Mg5Ni4Ag [P4/mmm, tetragonal]
functional: r2SCAN
magnetic moment: 0.00 Bohr magnetons per atom

ScPtGaSi [Cmc21, orthorhombic]
functional: r2SCAN
real part of the dielectric constant at a wavelength of 633 nm: 5.3
optical dielectric constant (imaginary part, 633 nm): 24

Ba3In4Al2 [C2/m]
functional: r2SCAN
ρλ product along the least favorable axis: 73.0 ×10⁻¹⁶ Ω m²

wurtz-stannite Cu2FeSiS4
functional: r2SCAN
second-order elastic constant C44: 29.2 GPa
second-order elastic constant C55: 28.4 GPa
second-order elastic constant C66: 29.9 GPa

C20H16N14Ni [P-1]
functional: HSE06
calculated minimum vertical gap between the valence and conduction bands: 3.62 eV

La6As2TeS3 [C2/m]
functional: r2SCAN+rVV10
ρλ product along the least favorable axis: 29.9 ×10⁻¹⁶ Ω m²

Y4Ru3Ag [P4/mmm, tetragonal]
functional: r2SCAN
bulk modulus B_0: 99 GPa

Hf3FeRu2 [P4/mmm]
functional: r2SCAN
magnitude of the spin contribution to the iron magnetic moment in the presence of SOC: 1.19 μB

YMgAgAl [F-43m, cubic]
functional: r2SCAN
reflectivity for light of wavelength 450 nm: 48 %
reflectivity for light of wavelength 550 nm: 42 %
reflectivity for light of wavelength 633 nm: 50 %
reflectivity for light of wavelength 650 nm: 51 %

SrMgPdZn2 [Imm2, orthorhombic]
functional: r2SCAN
plasma energy ħω_p: 5.35 eV
root mean square (RMS) electron velocity on the Fermi surface: 7.34 ×10⁵ m/s
resistivity–mean free path product (ρλ): 13.8 ×10⁻¹⁶ Ω m²
ω_p,min: 4.80 eV
maximum Drude plasma frequency: 5.67 eV
electrical resistivity times electron mean free path (ρ·λ) for transport along the best axis: 12.2 ×10⁻¹⁶ Ω m²

Cs2Rb3PuO6 [C2/m, monoclinic]
functional: r2SCAN
average volume per atom: 22.0 Å^3/atom

SrLa2As2 [P4/mbm, tetragonal]
functional: r2SCAN+rVV10
volume scaling exponent of the magnetic moment: 2.78
hydrostatic bulk modulus: 57.6 GPa

Cs2UF6 [P-3m1, trigonal]
functional: r2SCAN+U
calculated E_gap: 2.15 eV

La3Mg2Sn4 [C2/m]
functional: r2SCAN
shear modulus of elasticity: 31.3 GPa
Young's modulus E: 78.8 GPa
Poisson's ratio: 0.26
crystal density: 6.00 g cm⁻³
hydrostatic bulk modulus: 53.6 GPa
universal anisotropy index A^U: 0.89

Rb2BeSiO4 [Fddd]
functional: r2SCAN
absolute value of eQV_zz/h at the beryllium nucleus: 0.061 MHz
frequency of the uppermost Be NQR line: 0.030 MHz
zz component of the Si electric-field-gradient tensor in its principal axis system: -2.75 ×10²¹ V/m²
η of the EFG at Si: 0.26
zz component of the O electric-field-gradient tensor in its principal axis system: 3.46 ×10²¹ V/m²
η of the EFG at O: 0.43

NiP2O6 [C2/c, monoclinic]
functional: r2SCAN+U shifted to the HSE06 gap
589 nm index of refraction with vibration direction approximately normal to (100): 1.65
refractive index n_b at 589 nm: 1.66
refractive index n for 589 nm light polarised at 10° to the c axis: 1.67

LaIr2GaP [P4/nmm, tetragonal]
functional: r2SCAN
reflectivity for light of wavelength 450 nm: 42 %
reflectivity for light of wavelength 550 nm: 43 %
reflectivity for light of wavelength 633 nm: 47 %
reflectivity for light of wavelength 650 nm: 46 %

K2AuNbSe4 [Fddd]
functional: r2SCAN+rVV10
convex hull distance ΔE_hull: 10 meV atom⁻¹
cohesive energy of the solid: 3.91 eV per atom
crystal density: 4.85 g cm⁻³
formation energy with SOC: -1.008 eV per atom

ordered Ba0.5Ca0.5Te [I41/amd, tetragonal]
functional: r2SCAN shifted to the HSE06 gap + spin-orbit coupling
ordinary index n_o at 589 nm (E ⊥ c): 2.60
index of refraction along c at a wavelength of 589 nm: 2.61

Pd2CrO6 [P-1, triclinic]
functional: r2SCAN+rVV10
second-order elastic constant C45: 1.8 GPa
second-order elastic constant C46: 1.6 GPa
second-order elastic constant C56: 48.4 GPa

SmBi2O4I [P4/mmm, tetragonal]
functional: r2SCAN
electron mass m* in the basal (ab) plane: 0.19 m_0
c-axis electron effective mass: 0.53 m_0

Ta3Al2C [P4132, cubic]
functional: r2SCAN
Ta 5d PDOS at E_F (states/eV/Ta atom): 0.44
Al 3p PDOS at E_F (states/eV/Al atom): 0.086
C 2p PDOS at E_F (states/eV/C atom): 0.068

V5W7 [C2/m, monoclinic]
functional: r2SCAN
unscreened Drude ħω_p: 6.55 eV
minimum Drude plasma frequency over polarization directions: 6.23 eV
position of the lowest plasmon resonance: 15.90 eV
plasmonic figure of merit −ε′/ε″ at 633 nm: 0.03
solar absorptance α_s (opaque): 36 %
visible light transmission (VLT) through a 10 nm film: 19 %

C20H28Cl2CoN8O12 [P-1, triclinic]
functional: HSE06
calculated E_gap: 4.21 eV

ScPd4Sn [C2/m]
functional: r2SCAN
absorption cross section per unit volume of a small sphere in water from 400 to 700 nm: 17 μm²/μm³
absorption cross section per unit volume of a small sphere in water from 700 to 1350 nm: 5.3 μm²/μm³

VMo5Al2 [P-4m2, tetragonal]
functional: r2SCAN
interband ε_2 averaged over 800–2500 nm: 62

LiHoS2 [R-3m, rhombohedral]
functional: HSE06
remark: 4f levels left out
calculated minimum vertical gap between the valence and conduction bands: 4.01 eV

TmFe6Sn6 [P6/mmm, hexagonal]
functional: r2SCAN
E_f: -0.07 eV per atom

Tl3Mo10O30 [C2/m]
functional: r2SCAN+U
average volume per atom: 14.6 Å^3/atom

Mg4Ir3Cu [I4/mmm, tetragonal]
functional: r2SCAN
bulk modulus B_0: 135 GPa

PtCu15Zn4 [P4/mmm, tetragonal]
functional: r2SCAN
CIELAB lightness: 87
a* value: 1
CIELAB yellow-blue coordinate b*: 11
CIE 1976 a,b chroma: 11

Ti7Cl16 [P21/c, monoclinic]
functional: r2SCAN+U
second-order elastic constant C46: -1.7 GPa